When the ninth intermediate in the aqueous cleavage of the Si-N bond of Si(NH2)3-NHSi(OH)3 (a cluster model of silicon nitride) by water (helped by H3PO4) (3 further explicit waters, etchant at 1 mol/L, associative path; at this point: adduct) is calculated with ωB97M-V/SMD//B3LYP-D4, the Si-N Wiberg bond order (bond to the leaving group) is 0.42, the intrinsic atomic orbital charge on the central Si is 1.74 e, the intrinsic atomic orbital charge on the leaving N is -0.96 e and the Si-O Wiberg bond order (new bond) is 0.68.
When the intermediate in the aqueous cleavage of the Si-N bond of Si(OH)3-NH2 (a cluster model of silicon nitride) by acid hydrolysis with H3O⁺ (no further explicit waters, etchant at 1 mol/L, associative path; at this point: adduct) is calculated with ωB97M-V/SMD//B3LYP-D4, the Si-N Wiberg bond order (bond to the leaving group) is 0.49, the intrinsic atomic orbital charge on the central Si is 1.90 e and the intrinsic atomic orbital charge on the leaving N is -0.77 e.